dissociation of adsorbed N2H4 into 2 adsorbed NH2 on Ru(0001) at a Cp precoverage of 1.3 nm⁻², 1.59 nm² cell by harmonic transition-state theory on RPBE//rev-vdW-DF2 (remark: any barrier to entering the layer is left out) → log10 γ (reaction probability per gas-phase collision with the surface, no blocking by the layer, 300 °C) -3.2
the reaction HCOOH* → CHOH* + O* on Mo(110) precovered with 7.1 F per nm², 1.12 nm² cell by harmonic transition-state theory on RPBE//rev-vdW-DF2 (remark: the barrier may be too high, as the path starts above the reactants' lowest state; the layer rearranges into a higher form than its reference, and a lower one may exist; any barrier to entering the layer is left out) → log10 γ (reaction probability per gas-phase collision with the surface, no blocking by the layer, 300 °C) -7.0
reaction TaCp(CO)4* → TaCp(CO)3* + CO* on Si-terminated TaSi2(10-12) by harmonic transition-state theory on optB88-vdW//rev-vdW-DF2 (remark: the same calculation in rev-vdW-DF2 missed its lab check on barriers; no saddle, and the path may rise further) → log₁₀ of the surface reaction probability per collision from the gas phase at 300 °C -0.4
scission of surface-bound Rh(CH2CHCH2)3 into surface-bound Rh(CH2CHCH2)2 and CH2CHCH2 on Rh(111) predosed with O to 5.1 atoms/nm², 1.57 nm² cell by harmonic transition-state theory on r2SCAN+rVV10//rev-vdW-DF2 (remark: the same calculation in rev-vdW-DF2 missed its lab check on clean surfaces' barriers; any barrier to entering the layer is left out; only an estimate, as no saddle converged; the slab's lower magnetic state isn't used; may be too fast, as any rise to the separated fragments isn't counted) → log10 γ (reaction probability per gas-phase collision with the surface, no blocking by the layer, 300 °C) 0.0